DFT results

GeInO6W (#102), at 600 K | r2SCAN+U | lattice thermal conductivity 7.0 W/(m K) | lattice thermal conductivity without isotope scattering 7.0 W/(m K) | lattice thermal conductivity at a grain size of 100 nm 5.2 W/(m K) | thermal diffusivity α (lattice only) 2.0 mm²/s | heat capacity at constant volume (Cv) 3.43 MJ/(m³ K) | anharmonic linewidth/frequency (heat-capacity-weighted, %) 3.3
MoO5V (#8) | r2SCAN+U+rVV10 and HSE06 (remark: signs depend on the cell's orientation) | e11 component of the piezoelectric stress tensor 0.15 C/m² | e12 component of the piezoelectric stress tensor 0.61 C/m² | e13 component of the piezoelectric stress tensor -0.43 C/m² | e15 component of the piezoelectric stress tensor 0.12 C/m² | e24 component of the piezoelectric stress tensor 0.12 C/m² | e26 component of the piezoelectric stress tensor -0.08 C/m²
Bi2O2S (#164) | HSE06 with spin–orbit coupling | 900 K intrinsic carrier concentration 1.7e+15 cm⁻³
Na2O2Pt (#71), at 600 K | r²SCAN | median group velocity of heat-carrying phonons along the direction of highest thermal conductivity 3.6 km s⁻¹ | κ-weighted median phonon lifetime for transport along the most conductive direction 6.3 ps